Simulation summary

When an ultrathin sheet of TiMoTe4 (constrained to the WMoTe4 lattice) is calculated with PBEsol, the average distance from each atom to its closest neighbor is 2.716 angstrom, the thickness between the outermost atoms is 3.775 angstrom and the average Ti-site bond length (6 nearest neighbors) is 2.746 angstrom.
We ran PBEsol on Bi2TaNbO8 (space group Pm) (+3% strain along [100], no Poisson relaxation) and found that its average distance from each atom to its closest neighbor is 2.038 angstrom, its minimum distance from Ta to its nearest neighbors is 1.904 angstrom and its longest Ta–X distance (X = first-shell neighbor) is 2.106 angstrom.
We ran PBE on Cd2Zn3Se2Te3 (space group R3m) (constrained to the Mg2Zn3Se2Te3 lattice) and found that its average distance from each atom to its closest neighbor is 2.626 angstrom and its average Cd-site bond length (4 nearest neighbors) is 2.692 angstrom.
We ran PBE on Nb2Ru3 (space group R-3m) (constrained to the Mo2Ru3 lattice) and found that its average distance from each atom to its closest neighbor is 2.706 angstrom and its average Nb-site bond length (12 nearest neighbors) is 2.759 angstrom.
We ran r²SCAN on Zr6FeTe2 (space group P-62m) (under +2.25% shear between [0001] and [11-20]) and found that its average distance from each atom to its closest neighbor is 2.785 angstrom, its minimum distance from Zr to its nearest neighbors is 2.561 angstrom and its longest Zr–X distance (X = first-shell neighbor) is 3.605 angstrom.
When Sn5S2Se3 (space group C2/m) (on the lattice of Pb5S2Se3) is calculated with PBEsol, the average distance from each atom to its closest neighbor is 2.968 angstrom and the average Sn-site bond length (6 nearest neighbors) is 3.008 angstrom.
When Pt5AgCu3Al3 (space group P2/m) (-3% biaxial strain in (100), no Poisson relaxation) is calculated with PBEsol, the average distance from each atom to its closest neighbor is 2.565 angstrom, the minimum distance from Ag to its nearest neighbors is 2.558 angstrom and the longest Ag–X distance (X = first-shell neighbor) is 2.779 angstrom.
We ran PBE on Cd8S2Se3Te3 (space group Pmm2) (constrained to the Sn8S2Se3Te3 lattice) and found that its average distance from each atom to its closest neighbor is 2.737 angstrom and its Cd-site bond distance averaged over the first neighbor shell is 3.053 angstrom.
We ran LDA on ordered Mg0.5Zn0.5F2 (space group Cmmm) (+1.6% strain along [010], no Poisson relaxation) and found that its average distance from each atom to its closest neighbor is 1.979 angstrom, its minimum distance from Mg to its nearest neighbors is 1.975 angstrom and its longest Mg–X distance (X = first-shell neighbor) is 1.984 angstrom.
When tellurium diiodide (TeI2) (space group P42/mnm) (constrained to the SeI2 lattice) is calculated with r2SCAN+D3(BJ), the average distance from each atom to its closest neighbor is 2.962 angstrom and the average Te-site bond length (4 nearest neighbors) is 2.962 angstrom.
When CuRuRhNiAl4 (space group Pmm2) (under +2.25% shear between [100] and [010]) is calculated with r²SCAN, the average distance from each atom to its closest neighbor is 2.518 angstrom, the minimum distance from Cu to its nearest neighbors is 2.526 angstrom and the longest Cu–X distance (X = first-shell neighbor) is 2.991 angstrom.
We ran PBEsol on GeSi3 (space group P-4m2) (+2% biaxial strain in the (100) plane, other dimensions held) and found that its average distance from each atom to its closest neighbor is 2.394 angstrom, its minimum distance from Si to its nearest neighbors is 2.381 angstrom and its longest Si–X distance (X = first-shell neighbor) is 2.431 angstrom.